| formula | system | theory | remark | result |
|---|---|---|---|---|
| pristine Cu(111) | reaction Ru(EtCp)2 → C14H17Ru* + H* (by C-H scission; Ru(EtCp)2 = bis(ethylcyclopentadienyl)ruthenium) at a full inhibitor layer of p-toluidine (bound by toluidine → C7H8N* + ½ H2; 4.0 per nm²), less one molecule per cell,, simulation cell cross-section 1.48 nm² | r2SCAN+rVV10 | an unconfirmed saddle; the inhibitors move aside, over an unknown barrier | length of the reacting C–H bond in the transition-state structure 1.74 Å; length of the reacting H–Cu bond in the transition-state structure 2.40 Å; length of the reacting C–Cu bond in the transition-state structure 2.02 Å |
| bare TiN(100) slab | MoO2Cl2 adsorbed on a full inhibitor layer of 1-octanethiol (bound by OctSH → C8H17S* + ½ H2; 5.6 per nm²), simulation cell cross-section 1.78 nm² | r2SCAN+rVV10 | not checked against measurements; its electronic state is in doubt | adsorption energy for molecular (undissociated) adsorption, negative if favorable -0.35 eV |
| a-HfO₂ (6.7 OH/nm²) | reaction Hf(NMe2)4 → HfC8H24N4(H)* (in which the surface's O-H bond parts, with what it took from the surface in brackets; Hf(NMe2)4 = tetrakis(dimethylamido)hafnium) at a full inhibitor layer of (dimethylamino)dimethyl(3,3,3-trifluoropropyl)silane (bound by SiMe2(C2H4CF3)(NMe2) + H* → SiC5H10F3* + C2H7N; 1.7 per nm²), simulation cell cross-section 1.19 nm² | r2SCAN+rVV10 | not checked against measurements; one patch of a glass that a learned potential made | TS energy relative to separated reactants -0.19 eV; activation barrier from the adsorbed state 0.61 eV |
| β-Si₃N₄(0001) with Cl and NH coverages of 6.0 and 6.0 nm⁻² | HfCl4 adsorbed, lateral cell area 1.50 nm², under 10 Pa of gas | transition-state theory on r2SCAN+rVV10 | not checked against measurements | log10 θeq of the intact molecule at 250 °C, neglecting reactions -9.9 |
| amorphous WO₃ with 4.1 OH/nm² (model of the native oxide on W) | MoO2Cl2 adsorbed on a full inhibitor layer of butylphosphonic acid (bound by BuPO3H2 + OH* → PC4H10O3* + H2O; 1.4 per nm²), lateral cell area 1.46 nm², under 10 Pa of gas | transition-state theory on HSE06-D3(BJ)//r2SCAN+rVV10 | not checked against measurements; one patch of a glass that a learned potential made; with estimated vibrations | log10 θeq of the intact molecule at 400 °C, neglecting reactions -8.6 |
| pristine Mo(110) | reaction [C8H17S]* + MoO2Cl2 → Cl* + [C8H17S]MoO2Cl at a full inhibitor layer of 1-octanethiol (bound by OctSH → C8H17S* + ½ H2; 5.9 per nm²), less one molecule per cell,, lateral cell area 1.54 nm², under 10 Pa of gas | transition-state theory on r2SCAN+rVV10 | not checked against measurements; from a constrained structure, not a true saddle; the reference layer relaxed to a lower form; the top may be a constrained point on the way into the layer; with estimated vibrations | log10(ν / s⁻¹) of the reaction out of the adsorbed state at 400 °C 12.2; log10 of the rate constant from the adsorbed state in s⁻¹ at 400 °C 6.2 |
| amorphous MoO₃ slab with a surface OH density of 4.1 per nm², modeling the native oxide on molybdenum | reaction Ru(tmm)(CO)3 → Ru(tmm)(CO)2* + CO (Ru(tmm)(CO)3 = tricarbonyl(trimethylenemethane)ruthenium) at a full inhibitor layer of bis(dimethylamino)dimethylsilane (bound by SiMe2(NMe2)2 + H* → SiC4H12N* + C2H7N; 2.0 per nm²), lateral cell area 1.46 nm², under 10 Pa of gas | transition-state theory on r2SCAN+rVV10 | not checked against measurements; a structure isn't fully relaxed; from a constrained structure, not a true saddle; one patch of a glass that a learned potential made; with estimated vibrations | base-10 logarithm of the per-site net rate in s⁻¹ at 150 °C, assuming no competing reactions -16.7; base-10 logarithm of the per-site net rate in s⁻¹ at 250 °C, assuming no competing reactions -13.4; base-10 logarithm of the per-site net rate in s⁻¹ at 350 °C, assuming no competing reactions -11.2 |
| bare Ru(0001) | bis(cyclopentadienyl)nickel adsorbed on a full inhibitor layer of (dimethylamino)trimethylsilane (bound by SiMe3(NMe2) → SiC5H14N* + ½ H2; 1.9 per nm²), less one molecule per cell,, 1.57 nm² cell | r2SCAN+rVV10 | - | shortest carbon–ruthenium distance, from the molecule to the surface 2.16 Å; shortest nickel–ruthenium distance, from the molecule to the surface 2.38 Å; height of the precursor's Ni relative to the undisturbed layer's topmost non-H atom -2.7 Å; total Bader charge of the adsorbed molecule -0.98 e |